r2SCAN ΔSCF on r2SCAN+rVV10 geometries gives a Cl atom (bonded to 3 Mo of the surface; one of 2 alike) of the adsorbed product of the step SiH2Cl* → SiH2* + Cl* (earlier: SiH2Cl2 dissociates at its bond to Cl) on bare Mo(110) (coverage 0.89 per nm²) (remark: its lab check passed, but had no case like this; the product may have lower forms) a core-level Cl 2p3/2 binding energy (from the Fermi level, calibrated to one measured line) of 199.36 eV. ωB97M-V//ωB97X-D3(BJ) predicts that the formation of Br⁺ and AsOBr by cleavage of the rearranged molecular ion AsOBr2⁺ in the gas phase (remark: not checked against measurements) has a dissociation energy at 0 K of 3.54 eV. r2SCAN with semicore states predicts that a Ga atom (bonded to 4 O at 1.79 to 1.92 Å) in amorphous InGaZnO_x (In/Ga/Zn molar ratio 2/1/1) (quenched structure 2, no defects) (remark: such values missed their lab check; a learned potential made the glass) has a quadrupole coupling C_Q of ⁷¹Ga of 20.7 MHz. harmonic transition-state theory on optB88-vdW//rev-vdW-DF2 predicts that the elementary step COH* → OH* + C* over Ru(0001) in the presence of 9.8 preadsorbed O* per nm² (A = 1.02 nm²) (remark: the same calculation in rev-vdW-DF2 missed its lab check on clean surfaces' barriers; the barrier may be too high, as the path starts above the reactants' lowest state) has a log10 of the forward rate constant in s⁻¹ (200 °C) of -9.9, a log10 of the forward rate constant in s⁻¹ (300 °C) of -5.9, a log10 of the forward rate constant in s⁻¹ (400 °C) of -3.0 and a log10 of the backward rate constant in s⁻¹ (300 °C, per site at unit coverages) of 3.7. PBE0-D3(BJ)//ωB97X-D3(BJ) gives the gas-phase dissociative ionization e⁻ + NbMe2 → NbMe + CH3⁺ + 2 e⁻ (remark: not checked against measurements) a thermochemical threshold energy at 0 K of 12.72 eV. HSE06 on r2SCAN geometries predicts that a Ga atom (bonded to 4 O; 3.90 Å from the defect) at interstitial H (charge -1; as a hydroxyl; nearest metals In at 2.6 Å, In at 2.7 Å, Ga at 2.8 Å, In at 2.8 Å and In at 3.0 Å) in non-crystalline InGaZnO4 formed by cooling at 270 kelvin per picosecond (remark: such values missed their lab check; a learned potential made the glass; metals trap two of the electrons, and in HSE06 such forms are almost never as stable as charge +1; includes a lasting rearrangement of the glass) has a quadrupole coupling C_Q of ⁷¹Ga of 14.8 MHz. harmonic transition-state theory on rev-vdW-DF2 gives CH3NH2(ads) → CH3NH(ads) + H(ads) on Si-terminated TaSi2(10-12) (remark: this method missed its lab check on barriers) a log10 of the forward rate constant in s⁻¹ (200 °C) of 5.0, a log10 of the forward rate constant in s⁻¹ (300 °C) of 6.4, a log10 of the forward rate constant in s⁻¹ (400 °C) of 7.4, a log10 of the backward rate constant in s⁻¹ (300 °C, per site at unit coverages) of -0.8 and a log10 of the reaction probability per collision from the gas (300 °C) of -2.1. PBEsol on r2SCAN geometries gives the recoil ejection of NH from the surface of rearranged form of amorphous Si3N4 with NH2 and NH (kick along the outward normal to the group NH as a whole, which has 2 N-Si bonds to the surface and whose N lies 2.12 Å below the highest atom, 1.16 nm² cell at 0 K) (remark: not checked against measurements; a learned potential made the glass) a frozen-atom removal energy (to take neutral NH far away with every atom frozen) of 7.64 eV. RPBE ΔSCF on r2SCAN+rVV10 geometries gives a Cl atom (bonded to Ni and 2 Al of the surface) of reacted SiH3Cl (split into SiH3 (on Ni) and Cl (on Al and Ni)) on pristine NiAl (110) facet (at a coverage of 1.08/nm²) (remark: its lab check passed, but had no case like this; other products may be lower) a core-level Cl 2p3/2 binding energy (from the Fermi level, calibrated to one measured line) of 198.77 eV. DFT-HSE06 predicts that an O atom (bonded to 2 Si at 1.62 Å with an angle of 121°; 5.1 Å into the amorphous SiO2 from the interface) in a stack of SiO2/Si(110) (remark: one small model of the interface) has an intrinsic-atomic-orbital (IAO) charge of O (ground state) of -0.93 e. HSE06 on r2SCAN geometries predicts that a Zn atom (bonded to 4 O; 3.71 Å from the defect) at an O vacancy holding two H (charge +2; as one H on metal and a hydroxyl; the missing O was bonded to 3 In and 1 Ga; nearest metals Ga at 1.7 Å, In at 2.3 Å, In at 2.6 Å, In at 2.9 Å and In at 3.3 Å) in amorphous In-Ga-Zn oxide (In:Ga:Zn = 3:1:1) (remark: such values missed their lab check; a learned potential made the glass) has a quadrupole coupling C_Q of ⁶⁷Zn of 35.8 MHz. HISS + transition-state theory with a kT/h prefactor predicts that a regular O atom near the interface of amorphous HfO2 on amorphous InGaZn4O7 (4.0 Å into the amorphous InGaZn4O7 from interface 1, total charge +1, reaction: O-H → H on another O, sought towards the channel's middle) (remark: one path at one site in one model; may include a change elsewhere in the stack; not checked against measurements) has a log10 of the zero-point-corrected forward rate per second (at 125 °C) of 2.1, a log10 of the zero-point-corrected forward rate per second (at 400 °C) of 6.7, a log10 of the zero-point-corrected reverse rate per second (at 125 °C) of -1.8 and a log10 of the zero-point-corrected reverse rate per second (at 400 °C) of 4.4. transition-state theory on HSE06-D3(BJ)//r2SCAN+rVV10 predicts that the etch step (*Si)SiF3 + HCl(g) → *SiH + SiClF3(g) (HCl breaking the last Si-Si back bond) on Si(111) with a single hydrogen atom chemisorbed on each first-layer silicon atom (in-plane cell area of 1.15 nm²) (remark: r2SCAN+rVV10 missed its lab check on barriers) has a log10 of the rate of crossing the barrier in s⁻¹ (from the gas at 1 Torr, per free site, 25 °C) of -23.6, a log10 of the rate of crossing the barrier in s⁻¹ (from the gas at 1 Torr, per free site, 250 °C) of -12.4, a log10 of the rate of crossing the barrier in s⁻¹ (from the gas at 1 Torr, per free site, 600 °C) of -6.4, a log10 of the rate constant of crossing the barrier in s⁻¹ (from the adsorbed state, 25 °C) of -17.6 and a log10 of the rate constant of crossing the barrier in s⁻¹ (from the adsorbed state, 250 °C) of -5.3. PBE0-D3(BJ) gives gaseous TiCp2(OiPr)2 a dipole moment of 0.56 D, a HOMO energy of -6.11 eV, a theoretical HOMO-LUMO gap of 5.25 eV, a zero-point energy of 962.5 kJ/mol, a standard entropy at 298 K of 603 J/(mol K) and a harmonic wavenumber of the strongest infrared band of 822 cm-1. ωB97X-D3(BJ) gives gaseous AlHI⁺ (singlet, cation of: hydridoiodoaluminium) a Hirshfeld charge on the Al atom of 0.86 e, a Hirshfeld charge on the H atom of -0.04 e and a Hirshfeld charge on the I atom of 0.18 e. r2SCAN+rVV10 on rev-vdW-DF2 geometries predicts that an ordered monolayer of the amine C10H6F17N (R-NH2 → RNH2*, R = 1H,1H,2H,2H-perfluorodecyl) on bare monoclinic HfO2(001) (2.53 molecules per nm², 2 per cell) (remark: not checked against measurements; includes a rearrangement of the surface) has a reaction energy per molecule (from the uncoated surface and the gas, negative if favourable) of -2.71 eV.